{"compound": "ZrAu6Ag", "space_group": "C2/m", "system": "neutral Zr vacancy (VZr), simulation box of 32 atoms", "method": "r²SCAN", "density of states within about 0.4 eV of the Fermi level [states/eV per atom]": 0.383}
{"compound": "Sc4Ir3(0001)", "space_group": "R-3m", "system": "21.9 Å thick film", "method": "mBEEF", "remark": "doubtful: it includes the strain energy of another functional's geometry", "surface energy [J/m²]": 1.08}